Calculated properties

trigonal AgLi2HF2 (P-3m1, no. 164), ε_biax = -2.25% in the (0001) plane by PBE+D3(BJ) -> density of states within about 0.2 eV of the Fermi level 0.062 states/eV per atom, energy relative to the unstrained cell 4.160 meV/atom, mean in-plane stress, positive in tension -3.101 GPa